Calculated properties

* amorphous In-Ga-Zn oxide (In:Ga:Zn = 4:1:1), O atom (neighbours In at 2.13 Å (which has 6 O), In at 2.14 Å (6 O), In at 2.21 Å (6 O)), defect-free, quenched sample 1, 1 eV broadening, energy scale calibrated to ZnO's measured peak: r2SCAN with half a core hole (remark: not checked against measurements; a learned potential made the glass) O K-edge XAS peak cross-section (1st of 3 peaks) 1.12 Mb, σ_peak (O K-edge, 2nd of 3 peaks) 0.99 Mb, O K-edge absorption cross section at the 3rd of 3 peaks 0.79 Mb
* amorphous gallium zinc oxide with an atomic Ga:Zn ratio of 1:5, O atom (neighbours Zn at 1.95 Å (which has 3 O), Zn at 1.97 Å (4 O), Zn at 2.02 Å (4 O), Zn at 2.02 Å (4 O); 2.99 Å from the defect) at an O vacancy (charge 0; the missing O was bonded to 2 Ga and 1 Zn; nearest metals Ga at 1.5 Å, Ga at 1.5 Å, Zn at 2.1 Å, Zn at 3.0 Å and Zn at 3.4 Å), 1 eV broadening, energy scale calibrated to ZnO's measured peak: LAK with a full core hole on r2SCAN geometries (remark: not checked against measurements; a learned potential made the glass) O K-edge XAS peak cross-section (1st of 3 peaks) 0.92 Mb, σ_peak (O K-edge, 2nd of 3 peaks) 0.83 Mb, O K-edge absorption cross section at the 3rd of 3 peaks 0.48 Mb
* amorphous phase of In-Ga-Zn-O with 1:2:1 cation stoichiometry, O atom (neighbours Ga at 1.85 Å (which has 4 O), Zn at 1.92 Å (4 O), In at 2.06 Å (4 O); 3.03 Å from the defect) at an O vacancy (charge 0; the missing O was bonded to 1 In, 1 Ga and 1 Zn; nearest metals Ga at 1.7 Å, Zn at 1.7 Å, In at 2.9 Å, Ga at 3.1 Å and Ga at 3.2 Å), 1 eV broadening, energy scale calibrated to ZnO's measured peak: r2SCAN with half a core hole (remark: not checked against measurements; a learned potential made the glass; includes a lasting rearrangement of the glass) O K-edge XAS peak cross-section (1st of 3 peaks) 0.91 Mb, σ_peak (O K-edge, 2nd of 3 peaks) 1.13 Mb, O K-edge absorption cross section at the 3rd of 3 peaks 0.49 Mb
* amorphous indium gallium oxide with an atomic In:Ga ratio of 1:5, O atom (neighbours Ga at 1.87 Å (which has 4 O), Ga at 1.89 Å (4 O), In at 2.11 Å (5 O); 2.23 Å from the defect) at an O vacancy (charge 0; the missing O was bonded to 3 Ga; nearest metals Ga at 1.5 Å, Ga at 1.6 Å, Ga at 2.3 Å, In at 3.1 Å and Ga at 3.4 Å), 1 eV broadening, energy scale calibrated to ZnO's measured peak: r2SCAN with a full core hole (remark: not checked against measurements; a learned potential made the glass) O K-edge XAS peak cross-section (1st of 5 peaks) 0.95 Mb, σ_peak (O K-edge, 2nd of 5 peaks) 0.81 Mb, O K-edge absorption cross section at the 3rd of 5 peaks 1.05 Mb, O K-edge NEXAFS peak height (absolute cross section, 4th of 5 peaks) 0.52 Mb, O K-edge NEXAFS peak height (absolute cross section, 5th of 5 peaks) 0.44 Mb
* amorphous indium zinc oxide with an atomic In:Zn ratio of 2:1, O atom (neighbours In at 2.07 Å (which has 5 O), In at 2.08 Å (6 O), In at 2.14 Å (6 O), Zn at 2.20 Å (5 O)), defect-free, quenched sample 8, 1 eV broadening, energy scale calibrated to ZnO's measured peak: r2SCAN with a full core hole (remark: not checked against measurements; a learned potential made the glass) O K-edge XAS peak cross-section (1st of 3 peaks) 0.93 Mb, σ_peak (O K-edge, 2nd of 3 peaks) 0.82 Mb, O K-edge absorption cross section at the 3rd of 3 peaks 0.86 Mb
* amorphous indium gallium oxide with an atomic In:Ga ratio of 3:1, O atom (neighbours In at 2.11 Å (which has 5 O), In at 2.14 Å (5 O), In at 2.25 Å (5 O), In at 2.55 Å (5 O); 2.35 Å from the defect) at an O vacancy (charge +2; the missing O was bonded to 3 In; nearest metals In at 2.2 Å, In at 2.3 Å, In at 2.4 Å, Ga at 3.6 Å and Ga at 3.8 Å), 1 eV broadening, energy scale calibrated to ZnO's measured peak: r2SCAN with half a core hole (remark: not checked against measurements; a learned potential made the glass; includes a lasting rearrangement of the glass) O K-edge XAS peak cross-section (1st of 2 peaks) 1.67 Mb, σ_peak (O K-edge, 2nd of 2 peaks) 0.59 Mb
* amorphous In-Ga oxide (In:Ga = 2:1), O atom (neighbours In at 2.06 Å (which has 6 O), In at 2.09 Å (5 O), In at 2.12 Å (6 O), In at 2.36 Å (6 O)), defect-free, quenched sample 4, 1 eV broadening, energy scale calibrated to ZnO's measured peak: LAK with a full core hole on r2SCAN geometries (remark: not checked against measurements; a learned potential made the glass) O K-edge XAS peak cross-section (1st of 4 peaks) 1.00 Mb, σ_peak (O K-edge, 2nd of 4 peaks) 0.75 Mb, O K-edge absorption cross section at the 3rd of 4 peaks 0.76 Mb, O K-edge NEXAFS peak height (absolute cross section, 4th of 4 peaks) 0.41 Mb
* amorphous In-Ga-Zn oxide (In:Ga:Zn = 1:3:6), mean spectrum of 8 random O atoms, defect-free, quenched sample 5, 1 eV broadening, energy scale calibrated to ZnO's measured peak: r2SCAN with half a core hole (remark: not checked against measurements; a learned potential made the glass) O K-edge XAS cross section at the maximum of the sole peak 0.98 Mb
* amorphous In-Ga-Zn oxide (In:Ga:Zn = 5:1:6), O atom (neighbours Ga at 1.82 Å (which has 5 O), Zn at 1.94 Å (4 O), In at 2.10 Å (6 O)), defect-free, quenched sample 6, 1 eV broadening, energy scale calibrated to ZnO's measured peak: r2SCAN with half a core hole (remark: not checked against measurements; a learned potential made the glass) O K-edge XAS peak cross-section (1st of 4 peaks) 0.94 Mb, σ_peak (O K-edge, 2nd of 4 peaks) 1.13 Mb, O K-edge absorption cross section at the 3rd of 4 peaks 0.85 Mb, O K-edge NEXAFS peak height (absolute cross section, 4th of 4 peaks) 0.73 Mb
* amorphous phase of In-Ga-Zn-O with 2:1:3 cation stoichiometry, O atom (neighbours Ga at 1.93 Å (which has 4 O), Zn at 1.97 Å (4 O), Ga at 2.01 Å (5 O), Zn at 2.19 Å (5 O)), defect-free, quenched sample 2, 1 eV broadening, energy scale calibrated to ZnO's measured peak: r2SCAN with half a core hole (remark: not checked against measurements; a learned potential made the glass) O K-edge XAS peak cross-section (1st of 2 peaks) 1.73 Mb, σ_peak (O K-edge, 2nd of 2 peaks) 0.91 Mb
* amorphous gallium zinc oxide with an atomic Ga:Zn ratio of 1:2, mean spectrum of 8 random O atoms, defect-free, quenched sample 4, 1 eV broadening, energy scale calibrated to ZnO's measured peak: r2SCAN with half a core hole (remark: not checked against measurements; a learned potential made the glass) O K-edge XAS cross section at the maximum of the sole peak 1.04 Mb
* amorphous indium gallium oxide with an atomic In:Ga ratio of 1:2, O atom (neighbours Ga at 1.91 Å (which has 4 O), Ga at 1.91 Å (5 O), In at 2.12 Å (6 O), In at 2.58 Å (6 O)), defect-free, quenched sample 4, 1 eV broadening, energy scale calibrated to ZnO's measured peak: LAK with a full core hole on r2SCAN geometries (remark: not checked against measurements; a learned potential made the glass) O K-edge XAS peak cross-section (1st of 3 peaks) 1.04 Mb, σ_peak (O K-edge, 2nd of 3 peaks) 0.95 Mb, O K-edge absorption cross section at the 3rd of 3 peaks 0.80 Mb
* InGaZnO4 in a low-density amorphous state at 5.53 g/cm³, O atom (neighbours Ga at 1.82 Å (which has 4 O), Ga at 1.84 Å (4 O), Zn at 1.97 Å (3 O); 2.66 Å from the defect) at an O vacancy (charge 0; the missing O was bonded to 2 Ga and 2 Zn; nearest metals Ga at 1.2 Å, Zn at 1.8 Å, Zn at 1.9 Å, Ga at 2.6 Å and Ga at 2.9 Å), 1 eV broadening, energy scale calibrated to ZnO's measured peak: r2SCAN with half a core hole (remark: not checked against measurements; a learned potential made the glass) O K-edge XAS peak cross-section (1st of 2 peaks) 0.74 Mb, σ_peak (O K-edge, 2nd of 2 peaks) 1.52 Mb
* amorphous phase of In-Ga-Zn-O with 2:1:1 cation stoichiometry, O atom (neighbours Ga at 1.88 Å (which has 4 O), In at 2.12 Å (5 O), In at 2.24 Å (6 O), In at 2.65 Å (6 O)), defect-free, quenched sample 6, 1 eV broadening, energy scale calibrated to ZnO's measured peak: r2SCAN with half a core hole (remark: not checked against measurements; a learned potential made the glass) O K-edge XAS peak cross-section (1st of 4 peaks) 1.17 Mb, σ_peak (O K-edge, 2nd of 4 peaks) 1.08 Mb, O K-edge absorption cross section at the 3rd of 4 peaks 0.43 Mb, O K-edge NEXAFS peak height (absolute cross section, 4th of 4 peaks) 0.45 Mb
* amorphous phase of In-Ga-Zn-O with 1:1:4 cation stoichiometry, O atom (neighbours Ga at 1.87 Å (which has 4 O), Zn at 1.94 Å (4 O), In at 2.13 Å (5 O); 2.86 Å from the defect) at an O vacancy (charge +2; the missing O was bonded to 1 In and 2 Zn; nearest metals Zn at 1.9 Å, Zn at 2.2 Å, Zn at 2.6 Å, In at 3.0 Å and In at 3.4 Å), 1 eV broadening, energy scale calibrated to ZnO's measured peak: r2SCAN with half a core hole (remark: not checked against measurements; a learned potential made the glass) O K-edge XAS peak cross-section (1st of 3 peaks) 1.07 Mb, σ_peak (O K-edge, 2nd of 3 peaks) 0.99 Mb, O K-edge absorption cross section at the 3rd of 3 peaks 0.57 Mb
* amorphous phase of In-Ga-Zn-O with 1:4:1 cation stoichiometry, mean spectrum of 64 random O atoms, defect-free, 1 eV broadening, energy scale calibrated to ZnO's measured peak: r2SCAN with a full core hole (remark: not checked against measurements; a learned potential made the glass) O K-edge XAS cross section at the maximum of the sole peak 1.02 Mb
* amorphous indium zinc oxide with an atomic In:Zn ratio of 1:3, O atom (neighbours Zn at 1.88 Å (which has 4 O), Zn at 1.94 Å (4 O), Zn at 1.97 Å (4 O), Zn at 1.99 Å (4 O)), defect-free, quenched sample 6, 1 eV broadening, energy scale calibrated to ZnO's measured peak: LAK with a full core hole on r2SCAN geometries (remark: not checked against measurements; a learned potential made the glass) O K-edge XAS peak cross-section (1st of 3 peaks) 0.76 Mb, σ_peak (O K-edge, 2nd of 3 peaks) 1.17 Mb, O K-edge absorption cross section at the 3rd of 3 peaks 0.39 Mb
* amorphous In-Ga-Zn oxide (In:Ga:Zn = 3:2:1), O atom (of a hydroxyl; neighbours Ga at 1.90 Å (which has 4 O), In at 2.21 Å (6 O); H at 0.976 Å; 0.98 Å from the defect) at interstitial H (charge +1; as a hydroxyl; nearest metals Ga at 2.4 Å, Ga at 2.7 Å, In at 2.8 Å, Ga at 3.1 Å and Ga at 3.4 Å), 1 eV broadening, energy scale calibrated to ZnO's measured peak: r2SCAN with half a core hole (remark: not checked against measurements; a learned potential made the glass) O K-edge XAS cross section at the maximum of the sole peak 1.36 Mb